Simulation summary

Cu (Fm-3m, cubic), P interstitial defect (Pᵢ), minimum-energy P site, 6 Cu in the coordination shell, with Cu dislodged from host lattice sites | DFT-r2SCAN | shortest P-Cu distance: 2.06 Å | distance of P from the nearest ideal Cu site (a vacated one): 1.16 Å